Calculated properties

rev-vdW-DF2 run on the reaction MoF5* → MoF4* + F* on Si-terminated tetragonal MoSi2(112) precovered with 7.3 H per nm², 1.24 nm² cell (remark: this method missed its lab check on clean surfaces' barriers; the surface itself rearranges; the layer rearranges into a higher form than its reference, and a lower one may exist; no saddle, as the path falls straight to the products; further bonds break past the saddle) finished: E_a along the proposed path (from the adsorbed reactant) = 0.06 eV